Within r²SCAN, monoclinic BaCuSi2P3 (P21/m, #11) is found to have an effective mass of holes at 28° to the c-axis of 0.40 m_0, a hole effective mass along b of 0.48 m_0 and a hole eff. mass (28° from bc-plane normal) of 2.4 m_0.
Within r²SCAN, IrTeCl2 (C2/m) is found to have a mean atomic volume of 23.6 Å³/atom.
Within r2SCAN+rVV10, Tl4Sc3NpSe8 (R-3m) is found to have an EFG Vzz (Sc) of -0.59 ×10²¹ V/m², a scandium electric field gradient (EFG) asymmetry parameter of 0.81, a Sc NQCC (absolute value) of 3.12 MHz and a maximum scandium nuclear quadrupole resonance (NQR) frequency of 0.622 MHz.
Within r2SCAN+rVV10 shifted to the HSE06 gap, rhombohedral Pb3Bi2Te6 (R-3m, #166) is found to have a n∞ of 4.87, an ε∞ of 23.7, a refractive index n (λ = 589 nm) of 7.69, a Δn (long-wavelength limit) of 0.101, a birefringence (λ = 589 nm) of 1.239 and a threshold energy for direct absorption of 1 per micrometer of 1.21 eV.